Crystal; Space group; Theory; Remark; Conduction-band effective mass [m₀]
Al2Na2S3Se; P1; MS2; -; 0.30
Cd2K2OSe2; C2/m; GGA-PBEsol; -; 0.19
CsIrSe2; P63/mmc; r²SCAN; -; 0.35
BiO6ScSr2; R-3; optPBE-vdW; -; 0.66
ordered AlP0.4Sb0.6; C2; r²SCAN; doubtful; 0.33
AsGaIn5P3Sb2; P1; HSE; -; 0.05
Ag3AlGa2O6; C2/m; GGA-PBEsol; -; 0.38
AgAu2S4TiTl; P-42m; vdW-DF-cx; doubtful; 0.91
Br4I2Rb2Se; C2/m; r²SCAN; doubtful; 0.37
BeHg2Se3; Cmc21; HISS; -; 0.12
Cd2Mg2SeTe5Zn2; C2; HSE; -; 0.14
Ag2HgSSiTe3; Cm; GGA-PBEsol; -; 0.09
Cd2Zn3S3Se2; Imm2; TASK; -; 0.20
Au2K3RbSb2; Pm; r²SCAN; -; 0.37
Al4As2GaP3; I-4m2; vdW-DF-cx; doubtful; 0.36
At2KRbSe6; R3; GGA-PBEsol; -; 0.51
Mo4Se5Te3; P3m1; r2SCAN+rVV10+SOC; -; 0.66
Ba4Te3O; Pm-3m; rMS-RPBEl; -; 0.41
As2CsH4Rb; Pm; optPBE-vdW; -; 0.33
SrMgO2; P3121; r2SCAN+D3(BJ)-ATM; -; 0.41
F6KRhSr; P312; r²SCAN; doubtful; 4.50
GaI5Na4; C2/m; r²SCAN; doubtful; 0.57
Al4CaO8Sr; Pm; vdW-DF; -; 0.42
Ag2AsNbO6; P-1; r²SCAN; -; 0.70